[HSE] LiMg6CrO8 (Fm-3m): maximum local moment m_max = 2.46 μ_B, net magnetization = 0.00 T, min(E_non-FM) − EFM = -2 meV per magnetic atom
[r²SCAN] Ca-Ni compound CaNi₅ (P6/mmm): maximum local moment m_max = 0.62 μ_B, net magnetization = 0.38 T, unsigned degree of spin polarisation at EF = 69 %, min(E_non-FM) − EFM = 30 meV per magnetic atom